When ordered GaP0.25As0.25Sb0.5 [No. 25] is calculated with SevenNet-0 (machine-learned potential), the min. optical phonon freq. at Γ (imag. as negative) is 51.96 cm-1.
When ordered Mg0.5Zn0.5GeP2 [No. 82] is calculated with GGA-PBEsol, the min. optical phonon freq. at Γ (imag. as negative) is 90.66 cm-1.
We ran GGA-PBEsol on CdAg2TiS4 [No. 82] and found that its min. optical phonon freq. at Γ (imag. as negative) is 31.62 cm-1.
We ran r²SCAN on Sc2ZnSnO6 [No. 146] and found that its min. optical phonon freq. at Γ (imag. as negative) is 113.3 cm-1, its average high-frequency dielectric constant is 4.292, its direction-averaged n(0) is 2.072 and its ne − no is -0.053.
We ran GGA-PBEsol on YNi2GeAs [No. 107] (on the lattice of YNi2GeP) and found that its min. optical phonon freq. at Γ (imag. as negative) is 91.45 cm-1.
We ran r²SCAN on CuGa7 [No. 225] and found that its min. optical phonon freq. at Γ (imag. as negative) is -26.01 cm-1.
When BeZn3S4 [No. 215] is calculated with PET-OMat-S (machine-learned potential), the min. optical phonon freq. at Γ (imag. as negative) is 93.48 cm-1.
We ran GGA-PBEsol on MgCuAl [Imma] and found that its min. optical phonon freq. at Γ (imag. as negative) is 92.20 cm-1.
We ran PET-OMat-S (machine-learned potential) on TaWCu2 [Pm] and found that its min. optical phonon freq. at Γ (imag. as negative) is 69.05 cm-1.
When ScGeSbS4 [No. 160] is calculated with rVV10, the min. optical phonon freq. at Γ (imag. as negative) is 40.40 cm-1.
When HfAg5 [No. 123] is calculated with r²SCAN, the min. optical phonon freq. at Γ (imag. as negative) is 53.71 cm-1.
When Ta3Ru4Cu [Pmmm] (+4.5% uniaxial strain along [001], other dimensions held) is calculated with HSE, the min. optical phonon freq. at Γ (imag. as negative) is 83.45 cm-1.
We ran GGA-PBEsol on ordered CaCuSb0.25As0.75 [No. 107] (at 10 GPa) and found that its min. optical phonon freq. at Γ (imag. as negative) is 77.40 cm-1.
When CaGa2Bi2O7 [No. 155] is calculated with r²SCAN, the min. optical phonon freq. at Γ (imag. as negative) is -51.65 cm-1, the average high-frequency dielectric constant is 3.749, the direction-averaged n(0) is 1.936 and the ne − no is -0.171.
We ran PET-MAD-S 1.6 (machine-learned potential) on TiPd2 [No. 139] (-3% uniaxial strain along [001]) and found that its min. optical phonon freq. at Γ (imag. as negative) is 144.3 cm-1.
When Sn3S2Se4 [No. 164] is calculated with r2SCAN+D3(BJ), the min. optical phonon freq. at Γ (imag. as negative) is 19.13 cm-1.
When ScCuS2 [No. 156] is calculated with r²SCAN, the min. optical phonon freq. at Γ (imag. as negative) is 100.4 cm-1, the average high-frequency dielectric constant is 9.344 and the direction-averaged n(0) is 3.057.
We ran LDA on Rb2NaTlI4 [P2/m] and found that its min. optical phonon freq. at Γ (imag. as negative) is 22.25 cm-1, its average high-frequency dielectric constant is 3.855 and its direction-averaged n(0) is 1.964.
We ran r²SCAN on CdHg2Zn3Se6 [No. 25] and found that its min. optical phonon freq. at Γ (imag. as negative) is 18.35 cm-1, its average lattice thermal conductivity at room temperature is 1.319 W m⁻¹ K⁻¹ and its mean phonon thermal conductivity κph at room temperature, excluding phonon-isotope scattering is 1.337 W m⁻¹ K⁻¹.
We ran PET-MAD-S 1.6 (machine-learned potential) on Pb2GeS2Se [No. 139] and found that its min. optical phonon freq. at Γ (imag. as negative) is -112.2 cm-1.
We ran GGA-PBEsol on ordered Sc0.25In0.25Al0.5N [No. 115] (at 7.5 GPa) and found that its min. optical phonon freq. at Γ (imag. as negative) is 112.6 cm-1.
We ran r²SCAN on LaLiO2 [No. 166] and found that its min. optical phonon freq. at Γ (imag. as negative) is 166.1 cm-1, its average high-frequency dielectric constant is 3.322, its direction-averaged n(0) is 1.823 and its ne − no is -0.258.
We ran r2SCAN+D3(BJ) on Zr3SSe3Te2 [No. 156] and found that its min. optical phonon freq. at Γ (imag. as negative) is 20.57 cm-1.
We ran MACE-MPA-0 (machine-learned potential) on MnAu5 [No. 189] (at 9 GPa) and found that its min. optical phonon freq. at Γ (imag. as negative) is 54.78 cm-1.